Calculated properties

Task: estimate the r2SCAN+rVV10 result for the etch step *CuBr + *Br → CuBr2(g) (the Cu is an adatom, and takes Br from the terrace) on (111) surface of copper carrying 1.1 Br per nm² on the terrace (0.88 nm² supercell).
Answer: net Bader charge on the reacting Br atom at the saddle point -0.46 e

Q: What does r2SCAN+rVV10 give for the etch step *NbBr2 + *Br → NbBr3(g) (the Nb is an adatom, and takes Br from the terrace) on (110) surface of niobium carrying 3.3 Br per nm² on the terrace (1.23 nm² supercell)?
A: The net Bader charge on the reacting Br atom at the saddle point is -0.66 e.

Q: What does r2SCAN+rVV10 give for the etch step *W + *Br → WBr(g) (the W is an adatom, and takes Br from the terrace) on W(110) with 0.9 Br per nm² on its terrace (1.13 nm² cell)?
A: The net Bader charge on the reacting Br atom at the saddle point is -0.56 e.